[r2SCAN+rVV10] BaW2O7 (P-3): bulk modulus = 84 GPa
[r2SCAN+U] Ba3HgFe4(SO4)8 (#147): bulk modulus = 42 GPa
[r2SCAN+rVV10] MgGeSb2 (I-42d): bulk modulus = 46 GPa
[r2SCAN meta-GGA] intermetallic CoNi2 (#63): bulk modulus = 224 GPa
[r2SCAN meta-GGA] Na3GaSiO5 (#33): bulk modulus = 61 GPa
[r2SCAN meta-GGA] Tl2WO6 (thallium tungsten oxide) (#136): bulk modulus = 161 GPa
[r2SCAN+rVV10] SnSeS (#62): bulk modulus = 51 GPa
[r2SCAN+rVV10] Mg9Ni4Cu5Sb9 (magnesium nickel copper antimonide) (#119): bulk modulus = 86 GPa